Nb<sub>2</sub>PdTa (P4mm, #99) by r²SCAN → DOS at E<sub>F</sub> with SOC 0.99 per eV per atom
C<sub>10</sub>H<sub>13</sub>NO<sub>5</sub> (P-1, #2) by r2SCAN+rVV10 → H–O nearest-neighbor distance 0.98 Å, H–N nearest-neighbor distance 1.04 Å, C–H nearest-neighbor distance 1.08 Å, C–O nearest-neighbor distance 1.22 Å, first-neighbor distance r(C–C) 1.38 Å
ordered Mg<sub>0.5</sub>Zn<sub>0.5</sub> (Cmmm, #65) by r²SCAN → reflectance (λ = 450 nm) 85 %, reflectance (λ = 550 nm) 81 %, reflectance (λ = 633 nm) 84 %, reflectance (λ = 650 nm) 84 %
Ac2ZnCrO6 (P4/mmm) by r2SCAN+U → Cr–O nearest-neighbor distance 1.87 Å, Zn–O nearest-neighbor distance 1.98 Å, Ac–O nearest-neighbor distance 2.80 Å
Co<sub>6</sub>P<sub>4</sub>Ti (P-6m2, #187) by r²SCAN → magnetization 0.38 T, spin polarization P at the Fermi energy 62 %
Co<sub>2</sub>RuSc<sub>8</sub> (C2/m, #12) by r²SCAN → enthalpy of formation -0.13 eV per atom
AlNi<sub>3</sub>Ti<sub>2</sub> (P4/mmm, #123) by r²SCAN → Ti 3d partial density of states at the Fermi level per eV per Ti atom 1.36, Ni 3d partial density of states at the Fermi level per eV per Ni atom 0.59, Al 3p partial density of states at the Fermi level per eV per Al atom 0.32
Sc2Zn15Ga2 (R-3m) by r²SCAN → n(Sc 3d) per atom summed over filled states 2.3, centroid of the occupied Sc 3d PDOS (E<sub>F</sub> = 0) -1.85 eV, n(Zn 3d) per atom summed over filled states 10, centroid of the occupied Zn 3d PDOS (E<sub>F</sub> = 0) -8.09 eV, n(Ga 4s) per atom summed over filled states 1.4, centroid of the occupied Ga 4s PDOS (E<sub>F</sub> = 0) -6.98 eV
GeAs (germanium arsenide) (R-3m, #166) by r2SCAN+rVV10 → Ge 4s partial density of states at the Fermi level per eV per Ge atom 0.019, Ge 4p partial density of states at the Fermi level per eV per Ge atom 0.014, As 4s partial density of states at the Fermi level per eV per As atom 0.006, As 4p partial density of states at the Fermi level per eV per As atom 0.046
AsP<sub>2</sub>RbZn<sub>4</sub> (P4/mmm, #123) by r²SCAN → electron effective mass in the ab plane 0.16 m_0, electron effective mass along c 14 m_0
GaO<sub>3</sub>PS (P1, #1) by r²SCAN → electric field gradient (EFG) V<sub>zz</sub> at sulfur nuclei -17.4 ×10²¹ V/m², S-site field-gradient asymmetry parameter 0.88, S quadrupolar coupling magnitude 29.2 MHz, highest-frequency S NQR line 16.4 MHz
Ti8Pd3Ag (P4/mmm) by r²SCAN → second-order elastic constant C<sub>11</sub> 226 GPa, second-order elastic constant C<sub>12</sub> 86.7 GPa, second-order elastic constant C<sub>13</sub> 126 GPa, second-order elastic constant C<sub>33</sub> 157 GPa, second-order elastic constant C<sub>44</sub> 86.6 GPa, second-order elastic constant C<sub>66</sub> 61.3 GPa
BiCrSe<sub>2</sub> (R-3m, #166) by r2SCAN+rVV10 → electronic DOS at the Fermi energy 0.14 per eV per atom
Eu3Rh4Al12 (P63/mmc) by r²SCAN → bulk modulus K 113 GPa
Ba<sub>2</sub>GdO<sub>6</sub>Ru (Fm-3m, #225), 155Gd nuclear gamma resonance (NGR) spectrum by r²SCAN → gadolinium isomer shift δ<sub>IS</sub> (rel. to source in SmPd<sub>3</sub> matrix) 0.46 mm/s, Mössbauer quadrupole coupling of gadolinium -0.14 mm/s, electric field gradient (EFG) V<sub>zz</sub> at gadolinium nuclei -0.31 ×10²¹ V/m², Gd-site field-gradient asymmetry parameter 0.05
Ag<sub>3</sub>CrF<sub>6</sub>I<sub>2</sub> (C2/m, #12) by r2SCAN+U → magnetic moment 0.00 μB/atom